DFT results

formula	symmetry	case	method	remark	result
Mn in place of Ti at the head-to-tail 90° domain wall on (101) in tetragonal PbTiO3	-	charge 0, defect at (0.5, 0.5, 0.5) of the non-polar parent's cell, one defect per 89 Å² of wall	r²SCAN on r²SCAN+rVV10 geometries	not checked against measurements	defect binding energy at the domain wall, where positive values favour binding 0.072 eV; absolute energy difference between the two domains 0.001 eV
amorphous InGaZnO4 (a-InGaZnO4)	-	In atom (bonded to 4 O; to 5 O without the defect; 2.06 Å from the defect) at an O vacancy (charge 0; the missing O was bonded to 3 In; nearest metals In at 1.7 Å, In at 1.8 Å, In at 2.1 Å, Zn at 3.1 Å and In at 3.2 Å)	DFT (r2SCAN)	not checked against measurements; a learned potential made the glass; with the core hole its sign may differ	In 1s binding energy shift without final-state effects, relative to the In average in the defect-free film 0.21 eV; defect-induced initial-state shift in the In 1s binding energy of the same atom 0.74 eV
ordered Sc0.125Al0.875N	Cm	substitutional molybdenum on the aluminum site, an ordered alloy, on the 2a site with 4 N neighbours at a mean 1.91 Å	hybrid DFT (HSE06)	less sure for a partly filled d or f shell; the host's gap may be too narrow	(+3/+2) thermodynamic transition level above the valence band edge 1.11 eV; (+3/+2) thermodynamic transition level below the conduction band edge 4.27 eV; (+2/+1) thermodynamic transition level above the valence band edge 1.86 eV; (+2/+1) thermodynamic transition level below the conduction band edge 3.51 eV; (+1/0) thermodynamic transition level above the valence band edge 3.49 eV; (+1/0) thermodynamic transition level below the conduction band edge 1.89 eV
amorphous SiO2 with 4.1 OH/nm²	-	methylsilane adsorbed, 1.45 nm² cell	transition-state theory on ωB97M-V//r²SCAN+rVV10	not checked against measurements; one patch of a glass that a learned potential made; the slab has a lower form	Arrhenius activation energy of molecular desorption at 250 °C 0.42 eV; log10 of the molecular desorption rate constant in s⁻¹ at 150 °C 10.0; log10 of the molecular desorption rate constant in s⁻¹ at 250 °C 11.0; log10 of the molecular desorption rate constant in s⁻¹ at 350 °C 11.6; log10 of the molecular desorption rate constant in s⁻¹ at 450 °C 12.0
aqueous-phase H2O2 oxidation of the SiF3-SiH3 cluster model of Si at its Si-Si bond	-	3 further explicit waters, etchant at 1 mol/L, multistep oxidation	PBE0-D3(BJ)/SMD//B3LYP-D4	this method missed its lab check	Gibbs energy change ΔG for forming the prereaction complex from the separated reactants at 25 °C 29.8 kJ mol⁻¹; first transition-state free energy referenced to the reactants at infinite separation (silicon–oxygen bond formation, 25 °C) 35.2 kJ mol⁻¹; relative free energy ΔG of the adduct IM1 at 25 °C (separated reactants taken as zero) 32.1 kJ mol⁻¹; ΔG(separated reactants → adduct Int2) at 25 °C 27.0 kJ mol⁻¹; Gibbs energy of the third transition state relative to the separated reactants (Si-O forms, Si-Si breaks, O-O breaks and H transfer, 25 °C) 47.7 kJ/mol; free energy of the product complex with respect to the isolated reactants at 25 °C -501.4 kJ mol⁻¹
second transition state in the aqueous cleavage of the Si-O bond of SiF3-OB(OH)3⁻ (a cluster model of borosilicate glass) by water (helped by H3PO4)	-	3 further explicit waters, etchant at 1 mol/L, associative path; at this point: H transfer	ωB97M-V/SMD//B3LYP-D4	-	Si–O(leaving group) Wiberg bond index 0.71; net atomic charge of the silicon centre from intrinsic atomic orbitals 2.00 e; IAO-derived partial atomic charge on the O being displaced -0.88 e
the gas-phase reaction GaH3(PH3) → GaH3 + PH3	-	-	a collision-limit estimate on PBE0-D3(BJ)	not checked against measurements	upper limit of log10 k∞ (k∞ in s⁻¹) at 200 °C 10.1; upper limit of log10 k∞ (k∞ in s⁻¹) at 300 °C 11.1; upper limit of log10 k∞ (k∞ in s⁻¹) at 400 °C 11.8
GaCl3 adsorbed on Cl-terminated Si(100)-(2×1) with one Cl per dimer atom	-	coverage 0.85 per nm², intact	ωB97M-V//r²SCAN+rVV10	not checked against measurements; counts from the monomer, though the vapour can be largely dimers	adsorption energy (negative if bound) -0.43 eV
O vacancy occupied by two H in amorphous In-Zn oxide with In:Zn = 1:1	-	-	HISS	a learned potential made the glass; not checked against measurements	spread (1σ) over sites in the reaction energy per H of H2 gas filling the vacancy, with charge 0 empty and 0 filled and the Fermi energy at the CBM 0.12 eV; spread (1σ) over sites in the reaction energy per H of H2 gas filling the vacancy, with charge +2 empty and 0 filled and the Fermi energy at the CBM 0.27 eV
amorphous In-Ga-Zn-O (In:Ga:Zn = 1:1:2)	-	O atom (neighbours Ga at 1.81 Å (which has 4 O), Zn at 2.04 Å (4 O), In at 2.13 Å (5 O)), defect-free, quenched sample 2, 1 eV broadening, energy scale calibrated to ZnO's measured peak	r²SCAN with half a core hole	such values missed their lab check; a learned potential made the glass	rising-edge energy at 0.25 Mb in the O K-edge absorption spectrum 531.54 eV; spectral centroid Ec of the oxygen K-edge absorption in the range 528 to 548 eV 538.65 eV; O K-edge NEXAFS peak position (1st of 2) 537.3 eV; position of the 2nd of 2 oxygen K-edge absorption peaks 544.4 eV
hexagonal gallium mononitride	-	substitutional lithium on the gallium site, charge +1, spin 3/2, about Cs symmetry, nucleus: Ga with 4 N at 1.92 to 1.95 Å, 1.95 Å from the atom with the most spin, mean of 4 alike	r²SCAN on HSE06 geometries	a lower, rearranged state exists; the ground state is unsure; the isotropic part lacks core polarization; in a test radical the isotropic part was over 25% off the all-electron value	Fermi contact term for ⁶⁹Ga -35.4 MHz; anisotropic part (A∥ − a_iso)/2 of the ⁶⁹Ga hyperfine interaction 0.60 MHz
Si–Ge bond cleavage in SiH(GeH3)(OH)-GeH3 (a cluster model of SiGe) by HF in aqueous solution	-	3 further explicit waters, etchant at 1 mol/L, associative path	ωB97M-V/SMD//B3LYP-D4	this method missed its lab check; ωB97M-V's barriers for Ge and SiGe are far above those from measured etch rates	gas-phase electronic contribution to ΔG‡ at 25 °C 60.0 kJ mol⁻¹; solvation contribution to the Gibbs free energy of activation (implicit solvent, 25 °C) -49.9 kJ mol⁻¹; vibrational zero-point term in the activation Gibbs energy at T = 25 °C 4.7 kJ mol⁻¹; thermal enthalpy component of the free energy barrier at 25 °C 0.7 kJ mol⁻¹; entropic contribution (−TΔS‡) to the Gibbs free energy of activation at 25 °C 49.3 kJ mol⁻¹
surface reaction CH3C(C)CC(CH2)CH2(ads) + O(ads) → CH3C(C)CC(CH)CH2(ads) + OH(ads) on Ru(10-15)	-	-	rev-vdW-DF2	-	C-H bond length in the transition state (breaking bond) 1.44 Å; transition-state H–O distance for the bond being formed 1.36 Å; ν_imag of the transition state (magnitude, slab frozen) 1656 cm^-1; Q_ads^TS (Bader, net) -1.83 e; ZPVE correction to the forward barrier height -0.15 eV
amorphous In-Ga-Zn-O (In:Ga:Zn = 4:1:1)	-	In atom (bonded to 5 O at 2.06 to 2.25 Å), defect-free, quenched sample 2	LAK on r²SCAN geometries	such values missed their lab check, which had only other elements; a learned potential made the glass	C_Q(¹¹⁵In) -80 MHz
hydrogenated a-SiCN containing 39 atom % H (Si36N22C28H54 supercell)	-	one HCl molecule, at one cell's lowest site, centred 2.79 Å from the nearest atom of the undisturbed glass, closest contact H to H 1.54 Å, at rest	r²SCAN+rVV10	the glass is a bond-switching model; for the intact gas, which may also react with the glass	harmonic wavenumber ν̃ of the highest-frequency guest mode in a rigid glass matrix 2470 cm^-1; 2nd highest guest harmonic frequency in the frozen-host approximation 470 cm^-1; 3rd highest harmonic frequency of the guest (host atoms fixed) 440 cm^-1; 4th highest harmonic frequency of the guest (host atoms fixed) 90 cm^-1; 5th highest harmonic frequency of the guest (host atoms fixed) 60 cm^-1; 6th highest harmonic frequency of the guest (host atoms fixed) 30 cm^-1
gaseous Nb(SH)2	-	name: bis(sulfanyl)niobium	B2GP-PLYP-D3(BJ)//ωB97X-D3(BJ)	not checked against measurements; a ground state's spin is unsure	EA (adiabatic) 1.38 eV; anion vertical electron detachment energy (VEDE) 1.78 eV
HfCl4 on an initially clean (110) surface of RuAl	-	coverage 1.00 per nm², reacted: split into HfCl3 (on Al and Ru) and Cl (on Al and Ru), 1 Hf-Cl bond opened	vdW-DF2	the same calculation in r2SCAN+rVV10 missed its lab check; other products may be lower	adsorption energy with surface reaction, referenced to the gas-phase molecule (exothermic negative) -1.27 eV
pair of neutral He and Be atoms in vacuum	-	lowest electronic state found, positive if the Be end is positive	scalar-relativistic r²SCAN	-	μ(R = 2 Å) -1.48 D; μ(R = 2.2 Å) -1.03 D; μ(R = 2.4 Å) -0.70 D; μ(R = 2.6 Å) -0.48 D; μ(R = 2.8 Å) -0.32 D; μ(R = 3 Å) -0.21 D
extra Al atom in amorphous SiOₓ with x = 1.75	-	mean over cells' lowest sites	HSE06 on r²SCAN geometries	not checked against measurements; the glass is a bond-switching model	(+3/+1) thermodynamic transition level above the valence band edge 0.74 eV; (+1/0) thermodynamic transition level above the valence band edge 3.50 eV
a Si dangling bond (backed by two O and one Si) near the interface of SiO2 on Si(110)	-	1.4 Å into the amorphous SiO2 from interface 1, total charge -1, reaction: Si-H + H in a bond of the channel → bare Si + H2	hybrid DFT (HSE06)	one path at one site in one model; the bonds that change differ from those named; the products have a lower arrangement; this method missed its lab check	activation energy for the reverse reaction, Ea,r 0.57 eV; energy change of the reaction (products minus reactants) 1.21 eV
one Pt atom on defect-free freestanding single-layer 1H-NbS2	-	-	rev-vdW-DF2	not checked against measurements	cross-layer diffusion barrier starting at the landing site 2.09 eV; energy barrier for passing through the monolayer from its lowest-energy site 2.22 eV
Br⁺ elimination from BBr3(CO)⁺ in vacuum to yield BBr2(CO)	-	-	ωB97M-V//ωB97X-D3(BJ)	not checked against measurements	ΔE of dissociation at 0 K 4.56 eV
aqueous conversion of [Hf(HPO4)(OH)2(H2O)3] (pentagonal bipyramidal, singlet, ligand bound by 2 phosphoryl O, protonated at phosphoryl O) to [Hf(H2PO4)(OH)3(H2O)2] (octahedral, singlet, ligand bound by 1 phosphoryl O, protonated at phosphoryl O ×2)	-	balanced by liquid water; ligand, in any protonation state: phosphate	ωB97M-V/SMD//B3LYP-D4 with no outer waters	not checked against measurements	ΔG°(25 °C) 1.1 kJ mol⁻¹
elemental rhodium (Rh)	Fm-3m	carbon interstitial, most stable site, C next to 6 Rh, C taken from diamond	RPBE on rescaled r²SCAN geometries	the same calculation in r2SCAN missed its lab check on heats of solution	solution energy without ZPE correction 0.77 eV